{"formula": "near-interface Si dangling bond backed by three O, SiO2 on Si0.5Ge0.5(001) strained to Si", "case": "3.6 Å into the amorphous SiO2 from interface 2, total charge 0, reaction: Si-H + HF → Si-F + H2", "xc": "HISS", "remark": "one path at one site in one model; not checked against measurements", "TS energy vs. isolated neutral passivated site + HF(g) [eV]": 1.49, "final-state energy minus the summed energies of the separate neutral passivated site and gas-phase HF molecule [eV]": -1.35, "ΔE of reaction, isolated reactants to isolated products [eV]": -1.37}
{"formula": "reaction tmeda* → CH3N(CH2)CH2CH2N(CH3)CH3* + H* on Al-terminated Ni2Al3(10-11)", "case": "tmeda: tetramethylethylenediamine", "xc": "RPBE//rev-vdW-DF2", "remark": "not checked against measurements", "reaction energy E_rxn, non-interacting separate adsorbates [eV]": -0.44}
{"formula": "bare (0001) β-Si3N4", "case": "C atom (bonded to H and 2 C, and to Si of the surface) of intact adsorbed RuCp2, coverage = 0.67/nm2", "xc": "HSE06 ΔSCF on r2SCAN+rVV10 geometries", "remark": "its lab check passed, but had no case like this; the surface is metastable, as it has a lower form; partly dissociated, with a bond stretched by over 18%", "EB(C 1s) (adsorbate-free surface E_vac = 0, calibrated to one experimental line) [eV]": 289.66}
{"formula": "InGaZnO4", "sg": "P2/m", "case": "N on O's site next to W on In's site, Ga and Zn ordered in rows, charge +1, spin 1/2, on the In site with 6 O at a mean 2.19 Å and the O site with 1 Ga and 3 In at a mean 2.15 Å, about Cs symmetry, nucleus: W with 1 N at 1.80 Å and 5 O at 2.02 to 2.33 Å, part of the defect and with the most spin", "xc": "DD-PBE0 on HSE06 geometries", "remark": "transition-metal guests' couplings missed their lab check; sensitive to the k-mesh; much of the isotropic part may be the PAW potential's error; the PAW potential made test molecules' isotropic parts too large; rough, as it's sensitive to the k-mesh; the orbital term is left out, and may be large; the isotropic part lacks core polarization", "¹⁸³W isotropic hyperfine coupling constant [MHz]": -121}
{"formula": "(110)-oriented rock-salt MgO/ZnO superlattice", "case": "2/1 cation-layer stacking, stress-free", "xc": "r2SCAN+rVV10", "remark": "not checked against measurements", "formation energy from 0.667 MgO (rock salt) + 0.333 ZnO (wurtzite) [meV per formula unit]": 43.8}
{"formula": "Al2O3(0001) (α phase, bare surface)", "case": "band of the umbrella of CH3 bonded to Si (2 modes per cell) at the reacting site after the step SiMe2(NMe2)2 → SiMe2(NMe2)* + NMe2*, in-plane cell area of 1.4 nm²", "xc": "r2SCAN+rVV10", "remark": "not checked against measurements; other bonds also changed, which the equation doesn't show; the product may have lower forms", "IR band intensity per simulation cell (electric field along the surface normal) [km/mol]": 13}
{"formula": "rutile SnO2", "case": "nitrogen at the oxygen position complexed with a hydrogen interstitial defect (N(O)–H(i)), charge 0, Cs symmetry, local vibrational mode: the 2nd highest of 4, a bend or wag of H across its bond to N", "xc": "r2SCAN", "wave number within the harmonic approximation [1/cm]": 1222, "harmonic vibrational frequency of the deuterated defect (H → D) [1/cm]": 901, "harmonic frequency ω with nitrogen-15 substituted for the defect's nitrogen-14 atom [1/cm]": 1220}
{"formula": "reaction Al(CH3CH(CH2)CH3)3* → Al(CH3CH(CH2)CH3)2* + CH3CH(CH2)CH3* on Al/Sc-terminated Al3Sc(111) precovered with 10.3 Sc per nm²", "case": "in-plane cell area 2.03 nm²", "xc": "r2SCAN+rVV10//rev-vdW-DF2", "remark": "the same calculation in rev-vdW-DF2 missed its lab check on clean surfaces' barriers; the surface itself rearranges; may include the slab's own magnetism; no saddle was found on the path", "ΔE_max of the proposed path vs. adsorbed reactant [eV]": 0.43, "apparent barrier along the proposed path, referenced to the gas-phase reactant [eV]": -3.11, "E_top − E_top(clean surface) for the proposed reaction path, both vs. gas phase [eV]": -1.76}
{"formula": "reaction HfH(Cp)* → Hf(Cp)* + H* on Hf/N-terminated HfN(100)", "xc": "harmonic transition-state theory on rev-vdW-DF2", "remark": "this method missed its lab check on barriers", "decadic logarithm of the forward rate coefficient in s⁻¹ at 200 °C": 0.5, "decadic logarithm of the forward rate coefficient in s⁻¹ at 300 °C": 2.8, "decadic logarithm of the forward rate coefficient in s⁻¹ at 400 °C": 4.4, "log10 of the backward rate constant in site⁻¹ s⁻¹ at 300 °C and unit coverages": 9.8}
{"formula": "hydroxylated monoclinic HfO2(-111) with 2.3 terminal and 2.3 bridging OH/nm²", "case": "reaction O-H* + O-Zr(OH)3* → (O)2Zr(OH)2* + H2O (condensation; following O-H* + ZrCl4 → O-ZrCl3* + HCl and then O-ZrCl3* + H2O → O-ZrCl2(OH)* + HCl and then O-ZrCl2(OH)* + H2O → O-ZrCl(OH)2* + HCl and then O-ZrCl(OH)2* + H2O → O-Zr(OH)3* + HCl; the grafted Zr is bonded to two O and one OH of the surface), A = 1.31 nm² per surface cell", "xc": "transition-state theory on ωB97M-V//r2SCAN+rVV10", "remark": "not checked against measurements; the products lie above the transition state", "log10[k(100 °C)/s⁻¹]": -1.8, "log10[k(200 °C)/s⁻¹]": 1.0, "log10[k(300 °C)/s⁻¹]": 2.8, "log10[k(400 °C)/s⁻¹]": 4.1}
{"formula": "amorphous In-Zn oxide (In:Zn = 1:5)", "case": "H atom (neighbours In at 1.81 Å (which has 5 O), Zn at 1.81 Å (4 O); nearest O at 2.54 and 2.56 Å) at interstitial H (charge -1; as H on metal; nearest metals In at 1.8 Å, Zn at 1.8 Å, Zn at 2.8 Å, Zn at 2.9 Å and Zn at 3.0 Å)", "xc": "HSE06 on r2SCAN geometries", "remark": "such values missed their lab check, which had only other elements; a learned potential made the glass; usually not the lowest form at this charge", "²H quadrupole coupling C_Q (eQV_zz/h) [MHz]": 0.069, "electric field gradient asymmetry parameter": 0.12}
{"formula": "amorphous InGaZnO_x (In/Ga/Zn molar ratio 2/1/2)", "case": "O atom (neighbours Ga at 1.96 Å (which has 3 O), Ga at 2.06 Å (5 O), In at 2.16 Å (5 O), Zn at 2.16 Å (5 O); 4.1 Å from the defect) at an O vacancy holding one H (charge 0; as H on metal; the missing O was bonded to 2 Ga and 1 Zn; nearest metals Ga at 1.7 Å, Zn at 1.9 Å, Ga at 2.3 Å, Zn at 3.0 Å and In at 3.4 Å)", "xc": "r2SCAN", "remark": "not checked against measurements; a learned potential made the glass; it may ionize in a larger cell; this form is never the stable one in HSE06", "¹⁷O isotropic hfcc [MHz]": -73.2, "smallest-magnitude principal value of the ¹⁷O hyperfine tensor [MHz]": -63.8, "intermediate-magnitude principal value of the ¹⁷O hyperfine tensor [MHz]": -64.4, "principal ¹⁷O HFCC (largest in magnitude) [MHz]": -91.5}
{"formula": "HF-mediated Si–N bond cleavage in the Si(NH2)2(OH)-NHSiH3 cluster model of SiN_x in water", "case": "1 M etchant, 2 more waters treated explicitly, associative channel, distinct from the lowest-lying path found", "xc": "ωB97M-V/SMD//B3LYP-D4", "remark": "this method missed its lab check; ωB97M-V's Si-N barriers are far below those from measured etch rates", "Gibbs free energy of activation ΔG‡ at 25 °C for the greatest climb from the reactants or any previously reached minimum [kJ mol⁻¹]": 69.4}
{"formula": "a-Ga-Zn-O (cation ratio Ga:Zn = 1:2)", "case": "Zn atom (bonded to 4 O; 1.97 Å from the defect) at an O vacancy (charge +2; the missing O was bonded to 1 Ga and 2 Zn; nearest metals Zn at 2.0 Å, Ga at 2.0 Å, Zn at 2.2 Å, Ga at 3.2 Å and Zn at 3.2 Å)", "xc": "LAK on r2SCAN geometries", "remark": "such values missed their lab check; a learned potential made the glass; includes a lasting rearrangement of the glass", "⁶⁷Zn quadrupolar coupling constant C_Q [MHz]": -20.0}
{"formula": "reaction Ni(tmeda)Cl2(g) + 1/5 (CH3)3CNH2(g) → Ni(s) + 4/5 tmeda(g) + 7/10 C2H4(g) + 3/5 HCN(g) + 2 HCl(g)", "case": "tmeda: tetramethylethylenediamine", "xc": "optB88-vdW//rev-vdW-DF2", "remark": "this method missed its lab check, putting depositions too far uphill", "reaction energy without zero-point or thermal corrections [eV]": 2.65, "Gibbs reaction energy at 200 °C, all gases at 1 bar each [eV]": 0.01, "Gibbs reaction energy at 300 °C, all gases at 1 bar each [eV]": -0.45, "Gibbs reaction energy at 400 °C, all gases at 1 bar each [eV]": -0.92}
{"formula": "the gas-phase abstraction SiH(N(CH3)2)3 + H → SiH(N(CH2)(CH3))(N(CH3)2)2 + H2", "xc": "PBE0-D3(BJ)//ωB97X-D3(BJ)", "ΔH of reaction at 298 K [kJ mol⁻¹]": -49.1}
{"formula": "bare CoSi2(111), ending in a Si-Co-Si trilayer", "case": "surface Co atom (bonded to 6 Si, and to O and W of the adsorbate; 0.5 Å below the adsorbate-free surface's top heavy atom) beside reacted WOCl4 (split into Cl2OW (on Co and Si), Cl (on Si) and Cl (on Co and Si)), coverage 0.91 per nm²", "xc": "r2SCAN+rVV10", "remark": "other products may be lower", "min. Co-Si bond distance [Å]": 2.32, "largest bond length d(Co–Si) [Å]": 2.40, "Co–O bond length to the adsorbate [Å]": 1.98, "Co–W bond length to the adsorbate [Å]": 2.58}
{"formula": "Rh(acac)(CO)2(ads) → Rh(CH3C(O)CHC(CH2)O)(CO)2(ads) + H(ads) on Rh(111) at a preadsorbed CO coverage of 3.8 nm⁻²", "case": "1.57 nm² cell, acac: acetylacetonate", "xc": "harmonic transition-state theory on RPBE//rev-vdW-DF2", "remark": "may be too fast, as any rise to the separated fragments isn't counted", "decadic logarithm of the forward rate coefficient in s⁻¹ at 200 °C": 8.4, "decadic logarithm of the forward rate coefficient in s⁻¹ at 300 °C": 9.1, "decadic logarithm of the forward rate coefficient in s⁻¹ at 400 °C": 9.6, "log10(sr) at 300 °C, with sr the reactive sticking coefficient without blocking by the layer": -5.5}
{"formula": "diamond (C)", "case": "magnesium at a substitutional site complexed with silicon at a substitutional site (MgC–SiC), charge -1, spin 1/2, about Cs symmetry, nucleus: Si with 4 C at 1.83 to 1.94 Å and 1 Mg at 2.22 Å, part of the defect, 1.94 Å from the atom with the most spin", "xc": "HSE06", "spin-up minus spin-down electron count in the atom's Voronoi cell [electrons]": 0.017, "integrated p spin density inside the atomic PAW sphere [electrons]": 0.003, "Nd↑ − Nd↓ in the atom's PAW sphere [electrons]": 0.007}
{"formula": "Ir1 O2", "sg": "P42/mnm", "case": "vacancy-mediated hafnium diffusion, substitutional on the Ir site, paired with V_Ir", "xc": "PBEsol on r2SCAN geometries", "remark": "not checked against measurements; a structure wasn't relaxed in its final electronic state", "solute–vacancy binding enthalpy at 0 K (positive when the pair is bound) [eV]": 0.14}
{"formula": "SiF2 on the Mo/Si-terminated (110) surface of tetragonal MoSi2", "xc": "r2SCAN+rVV10//rev-vdW-DF2", "remark": "the same calculation in rev-vdW-DF2 missed its lab check", "adsorption energy E_ads (negative = bound) [eV]": -2.43, "formation energy relative to HF(g), SiH4(g) and H2(g) [eV]": -3.29}
{"formula": "amorphous InGaZnO_x (In/Ga/Zn molar ratio 2/1/3)", "case": "O atom (neighbours Zn at 1.89 Å (which has 3 O), Zn at 1.93 Å (4 O), Zn at 2.06 Å (5 O), Zn at 2.14 Å (5 O); 2.22 Å from the defect) at an O vacancy with one H 3.5 Å away (charge 0; as H on metal; the missing O was bonded to 1 Ga and 3 Zn; the metals nearest to the vacant site are Zn at 1.6 Å, Zn at 2.0 Å, Zn at 2.0 Å, Zn at 2.2 Å and Zn at 3.2 Å)", "xc": "HSE06 on r2SCAN geometries", "remark": "not checked against measurements; a learned potential made the glass; this form is never the stable one in HSE06", "¹⁷O isotropic hfcc [MHz]": -29.2, "smallest-magnitude principal value of the ¹⁷O hyperfine tensor [MHz]": -19.9, "intermediate-magnitude principal value of the ¹⁷O hyperfine tensor [MHz]": -20.2, "principal ¹⁷O HFCC (largest in magnitude) [MHz]": -47.4}
{"formula": "Pca2_1 ZrO2 (100) slab in vacuum (6 cation layers)", "case": "polar axis c, 1×2 cell, bare, doped with 1 Al for Zr and 1 F for O per 51 Å² cell, dopants in the middle layers", "xc": "r2SCAN+rVV10", "remark": "not checked against measurements; the doped film is only metastable", "⟨ECoN⟩ of Al": 5.9, "average bond length around aluminum [Å]": 1.927, "average net Bader charge per Al atom [e]": 2.53, "mean cation-only coordination number of F": 2, "average bond length around fluorine [Å]": 2.150, "average net Bader charge per F atom [e]": -0.87}
{"formula": "amorphous GaF3", "case": "reaction Ga* + 3 F* + C2H6(g) → Ga vacancy + GaF2(C2H5)(g) + HF(g) at a top Ga atom (originally bonded to 5 F), 1.39 nm² cell", "xc": "HSE06-D3(BJ)//r2SCAN+rVV10", "remark": "r2SCAN+rVV10 missed its lab check on which materials etch; one site of one small amorphous model", "ΔE_rxn per atom removed (overall reaction) [eV]": 3.28}